DFT results

## P substituting for Ni at the metastable form of the coincidence interface of Si-terminated NiSi2(111) with N-terminated TiN(111), one solute atom per 0.88 nm², matched at 7:12 surface cells, rotated by 10.9°, TiN strained by -2.8% and -2.8%
RPBE results
remark: not checked against measurements; an idealized interface, with no sites tried inside the TiN; the clean interface may be only metastable
energy of the solute at its most stable segregation site minus that on a substitutional site in bulk NiSi2: -2.40 eV

## Ru substituting for Ni at the coincidence interface of Si-terminated NiSi2(111) with O-terminated α-quartz SiO2(0001), one solute atom per 0.88 nm², matched at 7:4 surface cells, rotated by 19.1°, SiO2 strained by 2.4% and 2.4%
DFT (r2SCAN) results
remark: not checked against measurements; an idealized interface, with no sites tried inside the SiO2; the partner has distorted
energy of the solute at its most stable segregation site minus that on a substitutional site in bulk NiSi2: 0.09 eV